First-principles data

rhombohedral Na2NiO2 in R-3m, no. 166 by GGA-PBEsol → net spin moment 0.26 μB/atom
TeOBr2I2 in C2/m by rVV10 → VRH shear modulus G 13.14 GPa, VRH Young's modulus 33.53 GPa, Poisson's ratio (Voigt–Reuss–Hill average) 0.276
tetragonal YLuNb2O8 in I-4, no. 82 by HSE06 → ρ 6.585 g/cm³, average nearest-neighbor distance ⟨dNN⟩ 1.939 Å, lattice constant a 5.165 Å, c lattice constant 10.92 Å, average nearest-neighbor distance around Y (CN = 8) 2.349 Å, average nearest-neighbor distance around Lu (CN = 8) 2.333 Å
cubic NbRh2Al in Fm-3m, no. 225 by HSE06 → ΔEf -0.82 eV atom⁻¹
orthorhombic ordered SrRu2SiAs0.5P0.5 in Amm2, no. 38, -3% uniaxial strain along [010] by MACE-MPA-0 (machine-learned potential) → strain energy per atom 12.46 meV atom⁻¹, uniaxial stress (tension positive) -7.166 GPa
cubic ordered AgI0.75Cl0.25 in Pm-3m, no. 221 by vdW-DF3-opt2 (remark: doubtful: the cell and its end members may not have kept one structure) → alloy formation enthalpy from the Fm-3m parent compounds AgCl and AgI 17.48 meV atom⁻¹
NbTe in P-6m2 by MS2 → ΔEf -0.26 eV atom⁻¹
orthorhombic TaZr2TiN4 in Pmm2, no. 25 by vdW-DF2 → N(E) within ~0.2 eV of EF 0.386 states/eV per atom